First-principles data

Formula & Space group & System & Method & Result \\
\hline
tetragonal Pt5Co(101) slab & #123 & 10.6 Å thick & DFT-LDA & density of states within about 0.2 eV of the Fermi level 1.450 states/eV per atom; spin polarisation near the Fermi level -10.00 %; largest spin moment on one atom 1.955 μB \\
monoclinic ordered AgTe0.5S1.5 & #9 & - & SevenNet-0 (machine-learned potential) & formation energy -0.04 eV per atom \\